Calculated properties

DFT-PBEsol run on MgCd2ZnS4 (P3m1) finished: atomic volume = 22.8 Å³ per atom
DFT-r2SCAN run on hexagonal ordered Ta0.5Nb0.5C (P-6, No. 174) finished: atomic volume = 12.2 Å³ per atom
MACE-MPA-0 (machine-learned potential) run on trigonal ordered Ge0.75Sn0.25 (P3m1, No. 156) finished: atomic volume = 26.3 Å³ per atom
CHGNet 0.3.0+D3(BJ) (machine-learned potential) run on hexagonal ordered W0.75Mo0.25S2 (P-6m2, No. 187), +2.25% biaxial strain in the (0001) plane finished: atomic volume = 18.1 Å³ per atom